First-principles data

Calculations on Ir(CH₂CHCH) adsorbed on Si-terminated IrSi(011) (axes b < a < c) with 15.3 Si per nm² adsorbed beforehand (1.57 nm² cell) with rev-vdW-DF2 (remark: this method missed its lab check on clean surfaces; the surface itself rearranges; the layer is metastable) yield a formation energy (against Ir(s), CH4(g) and H2(g)) of 1.49 eV.
With rev-vdW-DF2, we obtain for CH₃CHCH₃ adsorbed on the (010) surface of NiSi with mixed Ni/Si termination (lattice parameters b < a < c) (remark: this method missed its lab check) a formation energy (against CH4(g) and H2(g)) of 0.95 eV.